- gaseous Zr(MeCp)Me(OMe), name: methoxo(methyl)(methylcyclopentadienyl)zirconium: ωB97M-V//ωB97X-D3(BJ) (remark: not checked against measurements) IP_vert 5.88 eV, adiabatic IP 5.76 eV, EA_v 0.05 eV, adiabatic electron affinity EA_ad 0.16 eV, VDE of the anion 0.21 eV
- gaseous GaCl2(NC4H8), name: dichloro(pyrrolidino)gallium: r2SCAN-D4//ωB97X-D3(BJ) (remark: this method's mean absolute error is over its lab check's limit) IP_vert 8.43 eV